Computed values

crystal	space group	theory	computed minimum direct band gap [eV]
SrBi2Sc2O7	R32	r2SCAN	4.117